DFT results

- gas-phase reaction LaCl3(PH3) → LaCl3 + PH3: PBE0-D3(BJ) La-P bond length to the leaving ligand in the reactant 3.083 Å, sum of Wiberg-Mayer bond orders to the leaving ligand 0.46, relaxed force constant of the dissociating bond 40 N/m, Bader charge of the leaving ligand in the reactant 0.10 e, electronic dissociation energy with fragments kept at their geometries in the reactant 78 kJ/mol